{"formula": "m-hafnium oxide", "case": "Ba_Hf–S_O complex, charge +1, spin 1/2, on the O site with 3 Hf at a mean 2.08 Å, about C1 symmetry, nucleus: O with 4 Hf at 2.12 to 2.29 Å and 1 O at 2.44 Å, 2.78 Å from the atom with the most spin", "xc": "HSE06", "remark": "this charge is never the stable one", "¹⁷O A_iso [MHz]": -4.02, "electron–nuclear dipolar coupling constant T for ¹⁷O (A∥ = A_iso + 2T) [MHz]": -2.19, "¹⁷O quadrupole coupling constant [MHz]": -1.25, "asymmetry parameter η": 0.53, "net spin within the atom's Voronoi cell [electrons]": 0.013, "net s-electron spin within the atom's projector augmented-wave sphere [electrons]": 0.001}
{"formula": "α-alumina", "sg": "R-3c", "case": "Ca_Al–Cu_i complex, charge -1, spin 1/2, about C3 symmetry, nucleus: O with 4 Al at 1.80 to 2.00 Å, 4.42 Å from the atom with the most spin, mean of 3 alike", "xc": "HSE06", "remark": "this charge is never the stable one", "¹⁷O A_iso [MHz]": -10.5, "electron–nuclear dipolar coupling constant T for ¹⁷O (A∥ = A_iso + 2T) [MHz]": -0.59, "net spin within the atom's Voronoi cell [electrons]": 0.005, "net s-electron spin within the atom's projector augmented-wave sphere [electrons]": 0.001, "atomic p spin population ρ_p (PAW sphere) [electrons]": 0.002}